[PBEsol ΔSCF on r2SCAN+rVV10 geometries] bare NiSi (010) substrate (Pnma axes, b < a, c), surface Ni atom (bonded to 4 Si, and to N of the adsorbate; level with the adsorbate-free surface's top heavy atom) beside adsorbed atomic N, adsorption density 0.89 nm⁻² (remark: its lab check passed, but had no case like this; the thin slab distorts; the surface is metastable, as it has a lower form): core-level Ni 2p3/2 binding-energy shift (relative to the substrate's own line) = -0.95 eV